DFT results

Crystal & Case & Functional & Remark & Segregation energy at the most stable site, relative to an interstitial site in bulk Ag (negative = favorable segregation) [eV] \\
\hline
fcc Ag Σ11 (113)[1-10] symmetric tilt grain boundary containing B solute & area per solute atom of 0.70 nm² & RPBE & the same calculation in r2SCAN missed its lab check & -0.37 \\